compound	space group	system	theory	surface formation energy with respect to the bulk and H2 molecules [J/m2]
2H-SiC	P63mc	(10-10) surface, 10.7 Å film, hydrogen-capped	PBE	-0.060
diamond cubic Si	-	(110) facet, 3.9 Å thick hydrogen-passivated film	PBE	0.129